Calculated properties

DD-RSH-CAM predicts that an iridium dopant on a cerium site (Ir_Ce) in cubic CeO2 (remark: this charge state isn't settled) has a r_min(Ir–O), charge state q = +7 of 1.84 Å, a displacement of Ir from the lattice site in charge state +7 of 0.60 Å, a r_min(Ir–O), charge state q = +6 of 1.86 Å, a displacement of Ir from the lattice site in charge state +6 of 0.56 Å, a r_min(Ir–O), charge state q = +4 of 1.83 Å and a displacement of Ir from the lattice site in charge state +4 of 0.34 Å.